DFT results

cleavage of CNH2* into CNH* + H* on a D0₂₃ ZrAl3(110) slab terminated by Al
functional: rev-vdW-DF2
N-H distance in the transition state (breaking bond): 1.61 Å
magnitude of the transition state's imaginary frequency (rigid slab): 888 cm-1
net Bader charge on the adsorbate in the transition state: -2.19 e
zero-point correction to the forward barrier: -0.23 eV

CH2CCHNH(ads) → CH2CCHN(ads) + H(ads) on Al/Cu-terminated θ-CuAl2(101)
functional: rev-vdW-DF2
N-H distance in the transition state (breaking bond): 1.66 Å
magnitude of the transition state's imaginary frequency (rigid slab): 899 cm-1
net Bader charge on the adsorbate in the transition state: -1.87 e
zero-point correction to the forward barrier: -0.21 eV

NH3(a) → NH2(a) + H(a) on the Rh(211) surface with a preadsorbed chlorine density of 5.6 atoms/nm², cell cross-section 1.07 nm^2
functional: rev-vdW-DF2
remark: the barrier may be too high, as the path starts above the reactants' lowest state; the layer rearranges into a higher form than its reference, and a lower one may exist
N-H distance in the transition state (breaking bond): 1.43 Å
magnitude of the transition state's imaginary frequency (rigid slab): 1183 cm-1
net Bader charge on the adsorbate in the transition state: -0.02 e
zero-point correction to the forward barrier: -0.23 eV

splitting of chemisorbed CHNH2 into adsorbed CHNH and a hydrogen adatom on Al-terminated NiAl(100)
functional: rev-vdW-DF2
N-H distance in the transition state (breaking bond): 1.49 Å
magnitude of the transition state's imaginary frequency (rigid slab): 1236 cm-1
net Bader charge on the adsorbate in the transition state: -2.02 e
zero-point correction to the forward barrier: -0.21 eV

reaction Hf(NH3)CpCl3* → Hf(HCl)(NH2)CpCl2* on Hf/N-terminated HfN(100)
functional: rev-vdW-DF2
remark: the barrier may be far too high, as the path may not begin at the reactant's lowest pose; a reactant or product has no intact minimum; further bonds break past the saddle
N-H distance in the transition state (breaking bond): 1.11 Å
Cl-H distance in the transition state (forming bond): 1.85 Å
magnitude of the transition state's imaginary frequency (rigid slab): 54 cm-1
net Bader charge on the adsorbate in the transition state: -0.77 e
zero-point correction to the forward barrier: 0.04 eV